First-principles data

With rev-vdW-DF2, we obtain for ZrMoSe3Te [P3m1] (-1.6% isotropic strain within the (0001) plane) a V/N of 23 Å³/atom.

Calculations on a 2D form of HfZrN2Br2 (in-plane uniaxial ε = +3%, ⊥ shortest lattice translation) with GGA-PBE yield a calculated bandgap energy of 1.8 eV.

With HSE, we obtain for double perovskite Cs2CuBiCl6 [Fm-3m] (pressure: 2 GPa) a calculated bandgap energy of 2.1 eV.

Calculations on CdZn6O7 [C2/m] with GGA-PBE yield a V/N of 11 Å³/atom.

Calculations on PtPd2NiSi4 [Pm] (pressure: 4.5 GPa) with GGA-PBE yield a DOS within ~0.2 eV of E_F of 0.275 states/eV per atom.

With MACE-MPA-0 (machine-learned potential), we obtain for Cd2SeSO8 [Amm2] a bulk modulus of 51 GPa.

With MACE-MPA-0 (machine-learned potential), we obtain for MgCu3O4 [P3m1] a second-order elastic constant C44 of 18.90 GPa, a ν_VRH of 0.420, a polycrystalline longitudinal elastic wave velocity v_l of 5.599 km/s, a shear sound speed (polycrystalline) of 2.076 km/s and a Debye temperature (elastic) of 308.5 K.

Calculations on K4SnS4 [P-43m] (+1.5% isotropic strain within the (001) plane) with RPBE yield a m_e* of 0.45 m₀.

Calculations on HfNiSi2 [Pmn21] ((001) in-plane biaxial strain of +1.5%, no out-of-plane cell relaxation) with GGA-PBE yield a DOS within ~0.2 eV of E_F of 0.299 states/eV per atom.

With GGA-PBE, we obtain for FeCo2Si6 [P-3m1] (+2% axial strain along [0001] at fixed cross-section) a calculated bandgap energy of 0.0 eV.

Calculations on PbAu2ZrSe4 [Imm2] with PW91 yield a DOS within ~0.2 eV of E_F of 0.214 states/eV per atom.

With DFT-LDA, we obtain for MgIn2SiO6 [I4/m] (remark: doubtful) a hole effective mass (harmonic mean over directions) of 2.379 m₀.

With PET-OMat-S (machine-learned potential), we obtain for CuAuSb [P4/nmm] an E_f of 0.1 eV atom⁻¹.

With r²SCAN, we obtain for Ru2CoSn [P42/mmc] (remark: doubtful: it includes the strain energy of another functional's geometry) an E_f of 0.1 eV atom⁻¹.

Calculations on Cd3SSeTe [P3m1] (-1.5% isotropic strain within the (0001) plane) with Stillinger-Weber (force field) yield an energy relative to the unstrained structure of 4.048 meV per atom and a mean in-plane stress (negative in compression) of -1.540 GPa.

Calculations on PbMgSSe [R3m] (pressure: 6 GPa) with PET-MAD-S 1.6 (machine-learned potential) yield a V/N of 25 Å³/atom.

Calculations on a 2D form of ZrSnTe4 (uniaxial ε = +1.6% along the shortest lattice translation) with GGA-PBE yield a DOS within ~0.2 eV of E_F of 0.315 states/eV per atom, an energy relative to the unstrained structure of 1.516 meV per atom and a uniaxial stress as force per unit width (positive for tension) of 0.648 N/m.

Calculations on TlCuZrN2 [P-4m2] with PET-OMat-S (machine-learned potential) yield a V/N of 19 Å³/atom.

Calculations on BaSrTi2O6 [Fm-3m] ((110) in-plane biaxial strain of +1.5%, no out-of-plane cell relaxation) with GGA-PBE yield an average nearest-neighbor distance of 2.175 Å, a minimum distance from Sr to its nearest neighbors of 2.821 Å and a distance from strontium to the furthest atom in its first coordination sphere of 2.863 Å.

With GGA-PBE, we obtain for BaTi2HfO6 [R3] (remark: doubtful) a DOS within ~0.2 eV of E_F of 0.485 states/eV per atom, a spin polarization near the Fermi level of 99.92 % and a largest local spin magnetic moment μ_spin of 0.932 μB.

Calculations on MgZnO2 [P4/mmm] (-4.5% strain applied along the [100] axis) with GGA-PBEsol yield a softest optical mode frequency at q = 0 (negative if unstable) of 181.6 1/cm and an average high-frequency dielectric constant of 4.228.

With MACE-MPA-0 (machine-learned potential), we obtain for Ba2ZrSnS6 [P4/mmm] a shear modulus (VRH average) of 27.85 GPa, a Hill-averaged Young's modulus of 71.60 GPa, a second-order elastic constant C11 of 111.2 GPa, a second-order elastic constant C12 of 29.86 GPa, a second-order elastic constant C13 of 30.65 GPa and a second-order elastic constant C33 of 97.01 GPa.

Calculations on MnHg3 [P4/mmm] with GGA-PBE yield a DOS within ~0.4 eV of E_F of 0.518 states/eV per atom and a largest local spin magnetic moment μ_spin of 4.030 μB.

With GGA-PBEsol, we obtain for LaLuAl2O6 [P-3m1] a bulk modulus of 172 GPa.

Calculations on WMoS3Te [P3m1] (+1.6% biaxial strain in the (0001) plane, other dimensions held) with r²SCAN yield a calculated bandgap energy of 0.2 eV.

Measurements on CsH (Fm-3m) find a band gap of 4.4 eV (at zero pressure). With GW (G₀W₀@PBE), we obtain for rock-salt CsH [Fm-3m] a calculated E_g (direct) of 4.197 eV.

With RPBE, we obtain for CsGaOSe [Pmm2] (at 1.5 GPa) a DOS within ~0.2 eV of E_F of 0.160 states/eV per atom and an average band velocity magnitude at E_F of 3.293 10⁵ m/s.

Calculations on HfGeTi2O8 [Pmm2] with PET-OMAD-S+D3(BJ) (machine-learned potential) (remark: doubtful: it relaxed to a cell whose proportions differ from the given one's by over 8%) yield a V/N of 10 Å³/atom.

With GGA-PBE, we obtain for Ba4SnZr5O15 [Cmmm] a softest optical mode frequency at q = 0 (negative if unstable) of -143.4 1/cm.

Calculations on GaAlN2 [P3m1] (P3m1 order with 17% unlike pairs) with GGA-PBEsol yield a calculated bandgap energy of 2.6 eV.

With GGA-PBEsol, we obtain for HfSn3O8 [P-4m2] (remark: doubtful: it includes the strain energy of another functional's geometry) an E_f of -2.0 eV atom⁻¹.

With PET-OMAD-S (machine-learned potential), we obtain for Cs4PbCl6 [R-3c] (-2.4% isotropic strain within the (11-20) plane) an energy relative to the unstrained structure of 3.566 meV per atom and a mean in-plane stress (negative in compression) of -0.670 GPa.